First-principles data

Formula	Case	Functional	Remark	ΔQ in the one-dimensional configuration coordinate diagram (+1/0) [amu^½ Å]	Peak atomic displacement for the +1/0 charge-state pair [angstrom]
beta-gallium(III) oxide	S–vacancy defect pair (S_O–V_O), first O site 3-coordinate by Ga, mean 1.91 Å, second O site 3-coordinate by Ga, mean 1.91 Å, spin-only moments 1 μB (charge +1) and 0 μB (charge 0), charge 0 in a higher-lying local minimum	HISS	one charge is never the lowest (negative U)	6.29	0.67